crystal, symmetry, method, remark, conventional unit cell angle β [degrees]
Zr2Ta2CN, P2/m, GGA-PBEsol, doubtful, 90.29
ordered ZrTeS0.25Se0.75, "Cm, monoclinic", rVV10, doubtful, 91.66